formula	system	theory	remark	result
a-InGaZnO$_{4}$ obtained at a quenching rate of 270 K ps⁻¹	In atom (bonded to 5 O; 3.78 Å from the defect) at an O vacancy holding two H (charge +2; as one H on metal and a hydroxyl; the missing O was bonded to 1 In, 1 Ga and 2 Zn; nearest metals Ga at 1.8 Å, Zn at 2.1 Å, In at 2.3 Å, Zn at 2.5 Å and Zn at 3.3 Å)	HSE06 on r2SCAN geometries	such values missed their lab check, which had only other elements; a learned potential made the glass	QCC C_Q for In-115 -207 MHz
OH-terminated α-cristobalite SiO$_{2}$(101) bearing 4.9 single Si–OH groups per square nanometer	C atom (in C3H10HfNO2; bonded to 3 H and N) of the adsorbed product of the step O-Hf(NEtMe)2(OH)* + H2O → O-Hf(NEtMe)(OH)2* + HNEtMe (earlier: Hf(NEtMe)4 binds at O-H and loses NEtMe as HNEtMe, then H2O replaces the grafted group's NEtMe with OH, releasing HNEtMe), adsorption density 0.61 nm⁻²	r2SCAN on r2SCAN+rVV10 geometries	the product may have lower forms	initial-state Bader charge of C (no core hole) 0.33 e; Bader charge on C in the core-hole state, including the charge of the hole -0.74 e; core-hole-induced increase in the adsorbate's Bader electron count (overestimates CT) 0.09